Simulation summary

r²SCAN run on CoCu2Al4 [R-3m, rhombohedral], Co_Cu[0] defect, 28-site supercell, all Δμ = 0 relative to the elemental phases (remark: doubtful) finished: E_f = -0.12 eV
HSE06 run on SrScPt2Zn [I-4m2], neutral O interstitial, 25-atom cell, from the pure elements (remark: doubtful: it includes the strain energy of another functional's geometry) finished: E_f = -2.94 eV